Calculated properties

## conversion of adsorbed CH$_3$C(O)CC(CH)O and adsorbed oxygen into adsorbed CH$_2$C(O)CC(CH)O and adsorbed OH on Ir(211)
harmonic transition-state theory on rev-vdW-DF2 results
remark: this method missed its lab check on barriers
log10 of the site-normalized forward rate constant in s⁻¹ at unit coverages, 200 °C: 0.6
log10 of the site-normalized forward rate constant in s⁻¹ at unit coverages, 300 °C: 2.7
log10 of the site-normalized forward rate constant in s⁻¹ at unit coverages, 400 °C: 4.2
log10(k$_{rev}$/s⁻¹) at 300 °C, per site at unit coverages: 1.8

## BH$_2$Cl(a) → BHCl(a) + H(a) on the Rh(111) facet
harmonic transition-state theory on r2SCAN+rVV10//rev-vdW-DF2 results
remark: the same calculation in rev-vdW-DF2 missed its lab check on barriers; no saddle was found on the path; the slab's lower magnetic state isn't used; further bonds break past the saddle
decadic logarithm of the forward rate coefficient in s⁻¹ at 200 °C: 9.8
decadic logarithm of the forward rate coefficient in s⁻¹ at 300 °C: 10.5
decadic logarithm of the forward rate coefficient in s⁻¹ at 400 °C: 11.0
reactive sticking coefficient at 300 °C (log10): 0.0

## reaction MoCp2* + H* → Mo(Cp)* + CpH* on Mo(110)
harmonic transition-state theory on r2SCAN+rVV10//rev-vdW-DF2 results
remark: the same calculation in rev-vdW-DF2 missed its lab check on barriers; the saddle is only one stage's, and another may be higher; DFT didn't follow the whole path
log10 of the site-normalized forward rate constant in s⁻¹ at unit coverages, 200 °C: -7.5
log10 of the site-normalized forward rate constant in s⁻¹ at unit coverages, 300 °C: -3.9
log10 of the site-normalized forward rate constant in s⁻¹ at unit coverages, 400 °C: -1.5
log10(k$_{rev}$/s⁻¹) at 300 °C, per site at unit coverages: 2.7

## the reaction cyclo[CH2CH2CH2CH2CHCH]* → cyclo[CH2CH2CH2CHCHCH]* + H* on Ru(10-11)
harmonic transition-state theory on rev-vdW-DF2 results
remark: this method missed its lab check on barriers
decadic logarithm of the forward rate coefficient in s⁻¹ at 200 °C: 11.9
decadic logarithm of the forward rate coefficient in s⁻¹ at 300 °C: 12.0
decadic logarithm of the forward rate coefficient in s⁻¹ at 400 °C: 12.2
log10(k$_{rev}$/s⁻¹) at 300 °C, per site at unit coverages: 6.4
reactive sticking coefficient at 300 °C (log10): 0.0

## reaction Ti(C$_2$H$_5$)Cl$_3$* → TiCl$_3$* + C$_2$H$_5$* on Al-terminated γ-TiAl(110)
harmonic transition-state theory on RPBE//rev-vdW-DF2 results
decadic logarithm of the forward rate coefficient in s⁻¹ at 200 °C: 7.7
decadic logarithm of the forward rate coefficient in s⁻¹ at 300 °C: 8.8
decadic logarithm of the forward rate coefficient in s⁻¹ at 400 °C: 9.5

## reaction TiCpCl* → Ti(Cp)* + Cl* on Si-terminated C49-TiSi2(021) (axes a < c < b)
harmonic transition-state theory on optB88-vdW//rev-vdW-DF2 results
remark: the same calculation in rev-vdW-DF2 missed its lab check on barriers; the surface itself rearranges; the saddle has no imaginary mode on a rigid slab; the barrier may be far too high, as the path may not begin at the reactant's lowest pose
decadic logarithm of the forward rate coefficient in s⁻¹ at 200 °C: 6.6
decadic logarithm of the forward rate coefficient in s⁻¹ at 300 °C: 7.7
decadic logarithm of the forward rate coefficient in s⁻¹ at 400 °C: 8.5